{"compound": "unsupported 6-cation-layer HfO2 (100) slab cleaved from the monoclinic P21/c phase", "system": "2 HCl adsorbed on each surface per 27 Å² cell", "method": "PBEsol on r2SCAN+rVV10 geometries", "remark": "not checked against measurements; sensitive to the arrangement of H", "magnitude of the difference between its faces' vacuum levels [eV]": 0.00}
{"compound": "freestanding (110)-oriented ZrO2 thin film 8 cation layers thick, cut from the ferroelectric orthorhombic Pca2_1 phase", "system": "polar axis [001], NH3-covered surfaces (1 NH3/37 Å² each)", "method": "r2SCAN+rVV10", "remark": "not checked against measurements; sensitive to the arrangement of H", "magnitude of the difference between its faces' vacuum levels [eV]": 0.00, "change in ionisation energy from the bare film (from the bulk band edge, mean of both faces) [eV]": 0.01}
{"compound": "unsupported 6-cation-layer Hf0.5Zr0.5O2 (001) slab cleaved from the monoclinic P21/c phase", "system": "2 HF adsorbed on each side of the slab per 27 Å² cell, alternating Hf and Zr cation planes", "method": "PBEsol on r2SCAN+rVV10 geometries", "remark": "not checked against measurements; sensitive to the arrangement of H", "magnitude of the difference between its faces' vacuum levels [eV]": 1.17}